DFT results

Q: What does ωB97M-V//ωB97X-D3(BJ) give for the gas-phase dissociative ionization e⁻ + Ta(NtBu)(NH2)2 → Ta(NH2)2⁺ + NtBu + 2 e⁻ (remark: not checked against measurements; a ground state's spin is unsure)?
A: The thermochemical threshold energy at 0 K is 12.37 eV.

Q: What does HSE06 hybrid DFT give for a complex of a Hf dopant on an In site and a Ga vacancy defect in monoclinic GaInO4Zn (P2/m, monoclinic) (chemically ordered cations, lowest-energy relaxed structure in each charge state) (remark: not checked against measurements)?
A: The change in formation energy at a hydrostatic volume change of -1.5% (charge -2, Fermi level at the valence band top) is 16 meV, the change in formation energy at a hydrostatic volume change of +1.5% (charge -2, Fermi level at the valence band top) is -56 meV, the change in formation energy at -2% biaxial strain in the (001) plane (charge -2, Fermi level at the valence band top) is 379 meV, the change in formation energy at +2% biaxial strain in the (001) plane (charge -2, Fermi level at the valence band top) is -508 meV, the change in formation energy at -1% strain under uniaxial stress along [100] (charge -2, Fermi level at the valence band top) is 28 meV and the change in formation energy at +1% strain under uniaxial stress along [100] (charge -2, Fermi level at the valence band top) is -36 meV.